{"formula": "trigonal HfSe8Sn2W", "sg": "P3m1", "xc": "rev-vdW-DF2", "enthalpy of formation [eV per atom]": -0.5}
{"formula": "tetragonal Co2Ni5Sn", "sg": "I4/mmm", "xc": "SevenNet-0 (machine-learned potential)", "enthalpy of formation [eV per atom]": 0.0}
{"formula": "tetragonal CrPt5", "sg": "P4/mmm", "xc": "DFT-r2SCAN", "enthalpy of formation [eV per atom]": -0.1}
{"formula": "tetragonal LiNaRaS4Sn", "sg": "I-4", "xc": "DFT-HSE06", "enthalpy of formation [eV per atom]": -1.3}
{"formula": "S2I", "sg": "C2/m", "xc": "r2SCAN+D3(BJ)", "enthalpy of formation [eV per atom]": 0.1}
{"formula": "hexagonal cobalt arsenide (CoAs)", "sg": "P63/mmc", "xc": "DFT (LDA)", "enthalpy of formation [eV per atom]": -0.3, "expt.": "CoAs (Pnma): formation enthalpy = -40.6 kJ/mol, or -0.21 eV/atom (298.15 K)"}
{"formula": "tetragonal copper gallium telluride (CuGaTe2)", "sg": "I4/mcm", "xc": "PET-MAD-S 1.6 (machine-learned potential)", "enthalpy of formation [eV per atom]": 0.1, "expt.": "CuGaTe2 (I-42d): formation enthalpy = -168.2 kJ/mol"}
{"formula": "Lu2O2S", "sg": "P-3m1", "xc": "r2SCAN+D4", "enthalpy of formation [eV per atom]": -3.5}